DFT results

[ωB97M-V/SMD//B3LYP-D4] the aqueous cleavage of the Si-Si bond of SiH(SiH3)2-SiH3 (a cluster model of silicon) by HF, 4 further explicit waters, etchant at 1 mol/L, associative path (remark: this method missed its lab check): Gibbs energy barrier at 25 °C (largest rise from the reactants or any minimum reached first) = 119.4 kJ/mol, log10 of the Eyring rate per bond in s⁻¹ (25 °C, 1 mol/L of etchant) = -8.1, log10 of the second-order Eyring rate constant per bond in L mol⁻¹ s⁻¹ (25 °C, dilute limit) = -8.1
[ωB97M-V/C-PCM//B3LYP-D4] Ge–O bond cleavage of the Ge(GeH3)(OH)2–OGeH3 cluster (native GeOx model) by HF in water, 3 additional explicit water molecules, 1 M etchant, associative mechanism (remark: this method missed its lab check): Gibbs energy barrier at 25 °C (largest rise from the reactants or any minimum reached first) = 59.2 kJ/mol, log10 of the Eyring rate per bond in s⁻¹ (25 °C, 1 mol/L of etchant) = 2.4
[ωB97M-V/SMD//B3LYP-D4] aqueous Si-O scission with H3PO4 as the etching species (Si(OH)3-OSi(OH)3 cluster for SiO2), 6 additional explicit water molecules, 1 M etchant, associative mechanism (remark: this method missed its lab check): Gibbs energy barrier at 25 °C (largest rise from the reactants or any minimum reached first) = 68.6 kJ/mol, log10 of the Eyring rate per bond in s⁻¹ (25 °C, 1 mol/L of etchant) = 0.8, log10 of the second-order Eyring rate constant per bond in L mol⁻¹ s⁻¹ (25 °C, dilute limit) = 0.8
[ωB97M-V/C-PCM//B3LYP-D4] aqueous cleavage of the Si-Si bond of SiF-Si at a corner of a ten-atom cage cut from silicon and capped with H, as on a (111) face (a cluster model of silicon) by HF with H3O⁺, associative route in 1 M pre-associated etchant with 3 extra explicit solvent waters, an alternative to the lowest-lying route located (remark: this method missed its lab check; rough, as a constrained structure stands in for a saddle): Gibbs energy barrier at 25 °C (largest rise from the reactants or any minimum reached first) = 151.2 kJ/mol
[r²SCAN-D4/SMD//B3LYP-D4] aqueous Sc-N scission with HCl as the etching species (Sc(OH)F(H2O)-NHSc(OH)2(H2O) cluster for ScN), 1 M pre-complexed etchant, +3 explicit H2O, new metal-ligand bond forms first (remark: this method missed its lab check; the metal has fewer neighbors than in many solids, so may react far more easily than its film; the metal may hold too few waters; ωB97M-V's barriers on metals are below measured ones; forms with a further bridge, which can be much lower, were left out): Gibbs energy barrier at 25 °C (largest rise from the reactants or any minimum reached first) = 44.6 kJ/mol, log10 of the Eyring rate per bond in s⁻¹ (25 °C, 1 mol/L of preassociated etchant) = 5.0
[PBE0-D3(BJ)/SMD//B3LYP-D4] wet-etch step in which aqueous HF2⁻ breaks the Si-O bond of the SiO2 cluster model SiF3-OSiH3, 3 additional explicit water molecules, 1 M etchant, associative mechanism (remark: this method missed its lab check): Gibbs energy barrier at 25 °C (largest rise from the reactants or any minimum reached first) = 25.5 kJ/mol, log10 of the Eyring rate per bond in s⁻¹ (25 °C, 1 mol/L of etchant) = 8.3
[LC-ωPBE-D3(BJ)/SMD//B3LYP-D4] B-O bond-breaking reaction of water with the borosilicate glass model B(OH)2-OSi(OH)3 in aqueous solution, 1 M etchant, no further explicit water, direct path not via an adduct (remark: this method missed its lab check): Gibbs energy barrier at 25 °C (largest rise from the reactants or any minimum reached first) = 144.2 kJ/mol, log10 of the Eyring rate per bond in s⁻¹ (25 °C, in pure water) = -12.5
[ωB97M-V/SMD//B3LYP-D4] cleavage of the Zr-O bond in ZrF3-OSi(OH)3 (a model cluster for Zr silicate) by aqueous H3PO4, 3 additional explicit water molecules, 1 M etchant, alternative to the lowest pathway found, incoming group binds to the metal first (remark: this method missed its lab check; the metal has fewer neighbors than in many solids, so may react far more easily than its film; the metal may hold too few waters; ωB97M-V's barriers on metals are below measured ones; forms with a further bridge, which can be much lower, were left out): Gibbs energy barrier at 25 °C (largest rise from the reactants or any minimum reached first) = 34.8 kJ/mol
[ωB97M-V/C-PCM//B3LYP-D4] aqueous oxidation of the Si-Si bond of SiF3-SiH2PH2 (a cluster model of phosphorus-doped silicon) by peracetic acid, extra explicit H2O: 3, etchant: 1 mol/L, reaction type: multistep oxidation (remark: this method missed its lab check): Gibbs energy barrier at 25 °C (largest rise from the reactants or any minimum reached first) = 69.1 kJ/mol, log10 of the Eyring rate per bond in s⁻¹ (25 °C, 1 mol/L of etchant) = 0.7
[r²SCAN-D4/SMD//B3LYP-D4] aqueous Hf-O scission with H3PO4 as the etching species (Hf(OH)3-OHf(OH)3 cluster for HfO2), 2 additional explicit water molecules, 1 M etchant, alternative to the lowest pathway found, incoming group binds to the metal first (remark: this method missed its lab check; the metal has fewer neighbors than in many solids, so may react far more easily than its film; the metal may hold too few waters; ωB97M-V's barriers on metals are below measured ones; forms with a further bridge, which can be much lower, were left out): Gibbs energy barrier at 25 °C (largest rise from the reactants or any minimum reached first) = 46.5 kJ/mol
[LC-ωPBE-D3(BJ)/SMD//B3LYP-D4] the aqueous cleavage of the Sc-O bond of Sc(OH)2(H2O)-OSi(OH)3 (a cluster model of a silicate of Sc) by H2O2 (keeping its O-O bond), 3 further explicit waters, etchant at 1 mol/L, a path on which the metal first binds the new group (remark: this method missed its lab check; the metal has fewer neighbors than in many solids, so may react far more easily than its film; the metal may hold too few waters; ωB97M-V's barriers on metals are below measured ones; forms with a further bridge, which can be much lower, were left out): Gibbs energy barrier at 25 °C (largest rise from the reactants or any minimum reached first, even off the path) = 47.2 kJ/mol, log10 of the Eyring rate per bond in s⁻¹ (25 °C, 1 mol/L of etchant) = 4.5
[ωB97M-V/SMD//B3LYP-D4] aqueous oxidation of the Si-H bond of Si(OSiH3)(SiH3)2-H (a cluster model of silicon's native oxide) by peracetic acid with HF, 3 extra explicit water molecules, etchant 1 M with components pre-complexed, non-lowest alternative, concerted one-step oxidation (remark: this method missed its lab check; probably too high, as this functional overestimates saddles with a long O-O bond): Gibbs energy barrier at 25 °C (largest rise from the reactants or any minimum reached first) = 151.7 kJ/mol
[ωB97M-V/C-PCM//B3LYP-D4] the aqueous cleavage of the Mo-O bond of MoO2(OH)-OMoO2OH (a cluster model of MoO3) by H2SO4, 3 further explicit waters, etchant at 1 mol/L, its parts already together, a path on which the metal first binds the new group (remark: this method missed its lab check; the metal has fewer neighbors than in many solids, so may react far more easily than its film; the metal may hold too few waters; ωB97M-V's barriers on metals are below measured ones; forms with a further bridge, which can be much lower, were left out): Gibbs energy barrier at 25 °C (largest rise from the reactants or any minimum reached first) = 50.6 kJ/mol, log10 of the Eyring rate per bond in s⁻¹ (25 °C, 1 mol/L of preassociated etchant) = 3.9
[LC-ωPBE-D3(BJ)/SMD//B3LYP-D4] aqueous cleavage of the Si-Si bond of SiF-Si at a corner of a ten-atom cage cut from silicon and capped with H, as on a (111) face (a cluster model of silicon) by water (helped by NH3), 3 additional explicit water molecules, 1 M etchant, associative mechanism (remark: this method missed its lab check): Gibbs energy barrier at 25 °C (largest rise from the reactants or any minimum reached first) = 62.8 kJ/mol, log10 of the Eyring rate per bond in s⁻¹ (25 °C, 1 mol/L of etchant) = 1.8
[PBE0-D3(BJ)/SMD//B3LYP-D4] the aqueous oxidation of the Ga-P bond of Ga(OH)2(H2O)-PH2 (a cluster model of GaP) by H2O2, 2 further explicit waters, etchant at 1 mol/L, multistep oxidation (remark: this method missed its lab check; the metal has fewer neighbors than in many solids, so may react far more easily than its film; the metal may hold too few waters; ωB97M-V's barriers on metals are below measured ones): Gibbs energy barrier at 25 °C (largest rise from the reactants or any minimum reached first) = 82.0 kJ/mol, log10 of the Eyring rate per bond in s⁻¹ (25 °C, 1 mol/L of etchant) = -1.6
[PBE0-D3(BJ)/SMD//B3LYP-D4] wet-etch step in which aqueous HF2⁻ breaks the Ti-O bond of the TiO2 cluster model Ti(OH)3-OTi(OH)3, 6 extra explicit H2O, [etchant] = 1 M, incoming ligand coordinates to the metal first (remark: this method missed its lab check; a lower path may exist; the metal has fewer neighbors than in many solids, so may react far more easily than its film; the metal may hold too few waters; ωB97M-V's barriers on metals are below measured ones; forms with a further bridge, which can be much lower, were left out): Gibbs energy barrier at 25 °C (largest rise from the reactants or any minimum reached first) = 38.3 kJ/mol, log10 of the Eyring rate per bond in s⁻¹ (25 °C, 1 mol/L of etchant) = 6.1
[PBE0-D3(BJ)/SMD//B3LYP-D4] H3PO4-mediated hydrolytic cleavage of the Si–Si bond of the silicon model cluster SiH(OH)2-SiH3 in water, 3 added explicit waters, c(etchant) = 1 mol/L, associative path instead of the lowest path located (remark: this method missed its lab check): Gibbs energy barrier at 25 °C (largest rise from the reactants or any minimum reached first) = 98.8 kJ/mol
[r²SCAN-D4/SMD//B3LYP-D4] Si-O bond-breaking step in wet etching of low-k SiCOH (modeled by the Si(CH3)(OH)2-OSiH3 cluster) by aqueous HF2⁻, 4 additional explicit water molecules, 1 M etchant, associative mechanism (remark: this method missed its lab check): Gibbs energy barrier at 25 °C (largest rise from the reactants or any minimum reached first) = 48.3 kJ/mol, log10 of the Eyring rate per bond in s⁻¹ (25 °C, 1 mol/L of etchant) = 4.3
[r²SCAN-D4/SMD//B3LYP-D4] H3PO4-promoted aqueous-phase hydrolysis of the Si-O linkage in the Si(OH)3-OSi(OH)2F cluster representing SiO2, 3 additional explicit water molecules, 1 M etchant, associative mechanism (remark: this method missed its lab check): Gibbs energy barrier at 25 °C (largest rise from the reactants or any minimum reached first) = 59.7 kJ/mol, log10 of the Eyring rate per bond in s⁻¹ (25 °C, 1 mol/L of etchant) = 2.3
[r²SCAN-D4/SMD//B3LYP-D4] water attack on cluster-modeled SiO2 (Si(OSiH3)(OH)2-OSiH3) with Si-O bond rupture in aqueous solution, model with 4 extra explicit waters, reacting associatively in pure water (remark: this method missed its lab check): Gibbs energy barrier at 25 °C (largest rise from the reactants or any minimum reached first) = 67.4 kJ/mol, log10 of the Eyring rate per bond in s⁻¹ (25 °C, in pure water) = 1.0
[PBE0-D3(BJ)/SMD//B3LYP-D4] water attack on cluster-modeled SiO2 (SiF3-OSiH3) with Si-O bond rupture in aqueous solution, no extra explicit waters, [etchant] = 1 mol/L, by an associative mechanism (remark: this method missed its lab check): Gibbs energy barrier at 25 °C (largest rise from the reactants or any minimum reached first) = 108.1 kJ/mol, log10 of the Eyring rate per bond in s⁻¹ (25 °C, in pure water) = -6.2
[PBE0-D3(BJ)/SMD//B3LYP-D4] aqueous Zr-O scission with H3PO4 as the etching species (Zr(OH)3-OZr(OH)3 cluster for ZrO2), 4 additional explicit water molecules, 1 M etchant, alternative to the lowest pathway found, incoming group binds to the metal first (remark: this method missed its lab check; the metal has fewer neighbors than in many solids, so may react far more easily than its film; the metal may hold too few waters; ωB97M-V's barriers on metals are below measured ones; forms with a further bridge, which can be much lower, were left out): Gibbs energy barrier at 25 °C (largest rise from the reactants or any minimum reached first) = 58.1 kJ/mol
[r²SCAN-D4/SMD//B3LYP-D4] wet-etch step in which HF and H3O⁺ in water jointly break the Sc-N bond of the ScN cluster model Sc(OH)2(H2O)-NHSc(OH)2(H2O), 1 M pre-complexed etchant, +3 explicit H2O, new metal-ligand bond forms first (remark: this method missed its lab check; the metal has fewer neighbors than in many solids, so may react far more easily than its film; the metal may hold too few waters; ωB97M-V's barriers on metals are below measured ones; forms with a further bridge, which can be much lower, were left out): Gibbs energy barrier at 25 °C (largest rise from the reactants or any minimum reached first) = 38.5 kJ/mol, log10 of the Eyring rate per bond in s⁻¹ (25 °C, 1 mol/L of preassociated etchant) = 6.0
[r²SCAN-D4/SMD//B3LYP-D4] water attack on cluster-modeled SiO2 (Si(OH)2F-OSiH3) with Si-O bond rupture in aqueous solution, model with 2 extra explicit waters, reacting associatively in pure water (remark: this method missed its lab check): Gibbs energy barrier at 25 °C (largest rise from the reactants or any minimum reached first) = 49.0 kJ/mol, log10 of the Eyring rate per bond in s⁻¹ (25 °C, in pure water) = 4.2